crystal, space group, case, functional, result
Mo3SSe5, -, "two-dimensional (2D) nanosheet, isotropic in-plane strain of -0.75%", PW91, "energy relative to the unstrained cell 1.718 meV/atom; mean in-plane stress, positive in tension -1.081 N/m"
YSc2N3, P-3m1, -1.6% biaxial strain in the (0001) plane, PBE, "energy relative to the unstrained cell 8.967 meV/atom; mean in-plane stress, positive in tension -7.127 GPa"
AlN2Sc, "I41/amd, No. 141", -, RPBE, calculated band gap 1.03 eV
CSi3, "P3m1, No. 156", -, r²SCAN, volume 14.8 Å³/atom